Simulation summary

When S-site Nb (Nb_{S}) in tavorite LiFeSO4F (1 in every 4 substituted) is calculated with r2SCAN+rVV10, the computed max. energy gap near E_F is 1.892 eV and the computed ε(lowest unoccupied) − ε(highest occupied) is 0.000 eV.
When In substituting for Zn in Ag2ZnSiO4 (Pc) (1 in 4) is calculated with optB86b-vdW+U, the computed max. energy gap near E_F is 0.488 eV and the computed ε(lowest unoccupied) − ε(highest occupied) is 0.000 eV.